Simulation summary

At the HSE06 level, PbSi3O8 (space group P3221) shows a ΔH$_f$ of -2.28 eV per atom. According to Meep, on r2SCAN+U with the gap of HSE06, Mn3Ga2O8 (space group C2/m) has a wire-grid extinction ratio (ER) at λ = 248 nm of 14.0 dB and a 248 nm transmittance as a wire-grid polarizer of 62 %. According to r2SCAN, chalcopyrite ZnSiAs$_2$ has a κ$_{ph}$,a (300 K, r2SCAN BTE) of 22.56 W/(m K), a phonon thermal conductivity along b at 300 K from r²SCAN Boltzmann transport calculations of 22.56 W/(m K), a κ$_{ph}$ ∥ c (300 K, BTE, r2SCAN) of 20.90 W/(m K), a mean free path above which phonons carry half of the heat at 300 K (Boltzmann transport, r²SCAN) of 255.8 nm, an average lattice thermal conductivity κ$_L$ at 300 K without isotope scattering (Boltzmann transport equation, r2SCAN) of 22.89 W/(m K) and a 4-phonon to total scattering rate ratio τ$_{4ph}$⁻¹/τ$_{tot}$⁻¹ for heat-carrying modes at 300 K (r2SCAN) of 9.5 %. When it is measured, the thermal conductivity is 0.14 W/(cm K), or 14 W/(m K) (300 K). At the HSE06 level, MgZnTeSe (space group R3m) shows a calculated band gap of 2.54 eV. According to r2SCAN+U, monoclinic Ca$_8$Fe$_5$Al$_3$O$_{20}$ (space group Pm, monoclinic) has a largest local moment of 3.88 Bohr magnetons, a saturation magnetization of 0.00 T and a min(E$_{non}$-FM) − E$_{FM}$ of -208 meV per magnetic atom. According to strained cells' levels (r2SCAN, without spin-orbit coupling), monoclinic SrSn$_2$O$_3$ (space group P2$_1$/c, monoclinic) (temperature: 600, bands: hse06, carriers: holes, doping: 19) has a valence-band deformation potential of 3.4 eV. According to r2SCAN, orthorhombic TaPdSi (space group Pnma, orthorhombic) has a net magnetization of 0.00 μB per atom. According to PBEsol, orthorhombic Ba2TmCu3O7 (Tm-123) (space group Pmmm) (wavelength: 555, thickness: 200) has a yellowness (b*) of 3, a C*$_{ab}$ of 5, an α$_{sol}$ (flat surface) of 63 %, a visible light transmission (VLT) at 200 nm film thickness of 0.00 %, an energy width of the hyperbolic regime of 0.49 eV and a polarization contrast in reflectance at 555 nm of 26 points. According to HSE06, LiBiSn3Te5 (space group R3m) has a calculated direct band gap of 0.51 eV, a calculated density of 6.39 g/cm3 and a decomposition energy ΔE$_d$ (compound minus competing phases) of 14 meV/atom. According to r2SCAN, rhombohedral CdAl$_4$As$_4$S (space group R3m, rhombohedral) has a calculated density of 3.94 g/cm3, a decomposition energy ΔE$_d$ (compound minus competing phases) of -11 meV/atom and a cohesive energy per atom of 3.66 eV per atom. At the HSE06 level, cubic Bi$_3$In$_5$O$_{12}$ (space group Ia$\bar{3}$d, cubic) shows a calculated direct band gap of 3.75 eV. At the r2SCAN level, Al2SiTe (space group I-42d) (temperature: 600, carriers: electrons, doping: 19) shows a μ$_e$ (AMSET, 600 K, second-best axis) of 85 cm²/Vs, a relative contribution of polar optical phonons to electron scattering in the pure crystal at 600 K of 88 %, a polar optical phonon scattering rate of electrons in the pure crystal at 600 K of 46.4 per ps, a μ$_e$ (n = 10¹⁹ cm⁻³, 600 K, AMSET) of 52 cm²/Vs, a σ (AMSET, n$_e$ = 10¹⁹ cm⁻³, T = 600 K) of 83 S/cm and a maximum n-type power factor along the best axis at 600 K (AMSET) of 34.7 μW/(cm K²).